Calculations on C15 HfZn₂ with vdW-DF3-opt2 yield a spin moment of Hf of 0.34 μB.